{"formula": "amorphous SiO2 surface bearing 4.1 OH groups per nm²", "case": "MoO2Cl2 adsorbed on a full inhibitor layer of butyl(dimethylamino)dimethylsilane (bound by SiMe2(nBu)(NMe2) + H* → SiC6H15* + C2H7N; 2.1 per nm²), cell footprint 1.45 nm²", "xc": "ωB97M-V//r2SCAN+rVV10", "remark": "not checked against measurements; one patch of a glass that a learned potential made; the slab has a lower form", "adsorption energy of the intact molecule, negative when bound [eV]": -0.57}
{"formula": "clean W(110) surface", "case": "bis(ethylbenzene)molybdenum adsorbed on a full inhibitor layer of (dimethylamino)trimethylsilane (bound by SiMe3(NMe2) → SiC5H14N* + ½ H2; 2.0 per nm²), less one molecule per cell,, cell footprint 1.48 nm²", "xc": "r2SCAN+rVV10", "remark": "not checked against measurements; a structure isn't fully relaxed", "adsorption energy of the intact molecule, negative when bound [eV]": -2.43}
{"formula": "clean Ru(0001) surface", "case": "dichlorobis(cyclopentadienyl)hafnium adsorbed on a full inhibitor layer of aniline (bound by aniline → C6H6N* + ½ H2; 1.9 per nm²), cell footprint 1.57 nm²", "xc": "r2SCAN+rVV10", "remark": "not checked against measurements", "adsorption energy of the intact molecule, negative when bound [eV]": -1.05}
{"formula": "amorphous Si3N4 with surface densities of 4.3 NH2 and 4.3 NH per nm²", "case": "MoO2Cl2 adsorbed on a full inhibitor layer of trichloro(propyl)silane (bound by Si(nPr)Cl3 + H* → SiC3H7Cl2* + HCl; 2.6 per nm²), less one molecule per cell,, cell footprint 1.16 nm²", "xc": "r2SCAN+rVV10", "remark": "not checked against measurements; one patch of a glass that a learned potential made; the slab has a lower form", "adsorption energy of the intact molecule, negative when bound [eV]": -0.62}
{"formula": "amorphous Ta2O5 with 4.7 OH per nm²", "case": "tetrakis(dimethylamido)hafnium adsorbed on a full inhibitor layer of bis(dimethylamino)dimethylsilane (bound by SiMe2(NMe2)2 + H* → SiC4H12N* + C2H7N; 3.1 per nm²), less one molecule per cell,, 1.27 nm² cell", "xc": "r2SCAN+rVV10", "remark": "not checked against measurements; one patch of a glass that a learned potential made; the slab has a lower form", "adsorption energy of the intact molecule, negative when bound [eV]": -0.95}
{"formula": "clean Cu(111) surface", "case": "p-toluidine adsorbed, cell footprint 0.88 nm²", "xc": "RPBE//r2SCAN+rVV10", "remark": "not checked against measurements", "adsorption energy of the intact molecule, negative when bound [eV]": 0.55}
{"formula": "clean TiN(100) surface", "case": "MoO2Cl2 adsorbed on a full inhibitor layer of hexanethiol (bound by HexSH → C6H13S* + ½ H2; 5.6 per nm²), cell footprint 1.78 nm²", "xc": "rev-vdW-DF2//r2SCAN+rVV10", "remark": "not checked against measurements; its electronic state is in doubt", "adsorption energy of the intact molecule, negative when bound [eV]": -0.30}
{"formula": "amorphous Al2O3 surface bearing 7.2 OH groups per nm²", "case": "isopropoxodimethylaluminium adsorbed on a full inhibitor layer of (dimethylamino)trimethylsilane (bound by SiMe3(NMe2) + H* → SiC3H9* + C2H7N; 2.7 per nm²), cell footprint 1.11 nm²", "xc": "ωB97M-V//r2SCAN+rVV10", "remark": "not checked against measurements; one patch of a glass that a learned potential made; the slab has a lower form", "adsorption energy of the intact molecule, negative when bound [eV]": -1.44}
{"formula": "model native oxide of Cu: Cu2O(100), bridging OH coverage 5.6 per nm²", "case": "H2 adsorbed on a full inhibitor layer of acetylacetone (enol) (bound by Hacac + OH* → C5H7O2* + H2O; 2.8 per nm²), cell footprint 1.43 nm²", "xc": "r2SCAN+rVV10", "remark": "this method missed its lab check on layers' densities and losses", "adsorption energy of the intact molecule, negative when bound [eV]": -0.03}
{"formula": "amorphous HfO2 surface bearing 6.7 OH groups per nm²", "case": "tetrakis(dimethylamido)hafnium adsorbed, cell footprint 1.19 nm²", "xc": "r2SCAN+rVV10", "remark": "not checked against measurements; includes a rearrangement of the surface; one patch of a glass that a learned potential made", "adsorption energy of the intact molecule, negative when bound [eV]": -2.07}
{"formula": "native oxide of tungsten, modeled as amorphous WO3 with 4.1 OH per nm²", "case": "tetrakis(dimethylamido)hafnium adsorbed on a full inhibitor layer of trimethoxy(propyl)silane (bound by Si(nPr)(OMe)3 + H* → SiC5H13O2* + CH4O; 2.0 per nm²), cell footprint 1.46 nm²", "xc": "rev-vdW-DF2//r2SCAN+rVV10", "remark": "not checked against measurements; its electronic state is in doubt; may be too low, as electrons probably enter the slab's coarsely sampled conduction band; one patch of a glass that a learned potential made; the adsorbed precursor has a lower state, perhaps behind a barrier", "adsorption energy of the intact molecule, negative when bound [eV]": -0.40}
{"formula": "clean Mo(110) surface", "case": "H2 adsorbed on a full inhibitor layer of 1,3-dimethylimidazol-2-ylidene (bound by IMe → C5H7N2* + ½ H2; 2.6 per nm²), cell footprint 1.54 nm²", "xc": "r2SCAN+rVV10", "remark": "this method missed its lab check on layers' densities and losses", "adsorption energy of the intact molecule, negative when bound [eV]": -0.09}